When N3Sc2Y(100) in Pmmn (9.7 Å thick film) is calculated with GGA-PBEsol, the surface formation energy is 2.5 J m-2.
We ran r²SCAN on the (010) surface of CoPt3Ni2 in Cmmm (11.4 Å film) and found that its vacuum work function is 5.2 eV.
When a (0001)-cut slab of EuHg3 (thickness ~8 Å, Cd replacing the outermost Eu atoms) is calculated with HSE, the magnetic moment per atom is 0.7 μB per atom.
When Mo5Ta4W(110) in P4/mmm (4.5 Å thick film) is calculated with EAM (force field), the surface formation energy is 2.2 J m-2.